Simulation summary

Sr2BiI in R-3m was studied in r²SCAN+rVV10, where its net magnetization equals 0.00 μB per atom.